DFT results

- NaZnCO₃F (P6̄m2, No. 187), at 6 GPa: GW (G₀W₀@PBE) calculated VBM–CBM gap 4.93 eV
- NbMoCr₂Al₂C₂ (P3m1, No. 156): DFT-PBE density of states within about 0.2 eV of the Fermi energy 0.595 states/eV per atom
- GaBP₂ (P4̄m2, No. 115): PET-OMat-S (machine-learned potential) K0 110 GPa
- WAl₅ (P6₃22, No. 182): DFT-r2SCAN density of states within about 0.4 eV of the Fermi energy 0.160 states/eV per atom
- SnSb₂Te₄, 2D slab, +3% biaxial strain in its plane: DFT-r2SCAN (remark: doubtful: the k-points may have missed a band edge, or a crossing of bands) ionization potential 5.25 eV
- Sr₂HfZrO₆ (Fm3̄m, No. 225): DFT-PBEsol ΔHf -3.40 eV per atom
- tetrataenite (NiFe): SevenNet-l3i5 (machine-learned potential) (remark: without LO-TO splitting) maximum zone-center phonon frequency (no LO-TO splitting) 236 cm⁻¹
- Y2Sc5GaN8 (P4/mmm), +2% biaxial strain in the (001) plane: DFT-PBEsol a-axis lattice constant 4.680 Å, c-axis lattice parameter 8.895 Å, mass per unit volume 4.981 g/cm^3, mean nearest-neighbour (NN) spacing 2.190 Å, minimum first-shell distance around Sc 2.159 Å, longest Sc–neighbour distance in the first coordination sphere 2.342 Å
- Al₂CS (R3̄m, No. 166): PET-MAD-S 1.6 (machine-learned potential) elastic modulus C44 81.17 GPa, isotropic Poisson ratio (VRH) 0.175, polycrystalline longitudinal elastic wave velocity vl 9.353 km/s, transverse sound velocity vt of the polycrystalline aggregate 5.872 km/s, Debye temperature from elastic constants 842.3 K
- Sr₂TaSnO₆ (P4/mmm, No. 123): DFT-PBEsol ΔHf -2.63 eV per atom
- spinel MgGa₂O₄, -1% biaxial strain in the (001) plane: DFT-PBE mean atomic volume 10.9 A^3/atom
- SnPtSe₄, 2D slab, +1% biaxial strain in its plane: DFT-r2SCAN ionization potential 5.86 eV
- PbTiO2Te (Pmm2): DFT-PBEsol mean atomic volume 20.1 A^3/atom
- HfZrO₄, 2D slab, +1% uniaxial strain in its plane, at right angles to a shortest lattice vector: PW91 electron affinity χ 3.67 eV
- Ca4Li2PbBi (R-3m): PET-OMAD-S (machine-learned potential) lowest ω_opt(Γ) (< 0 if imaginary) 50.27 cm⁻¹
- MnAl2O4 spinel (Fd-3m): CHGNet 0.3.0 (machine-learned potential) mean atomic volume 10.2 A^3/atom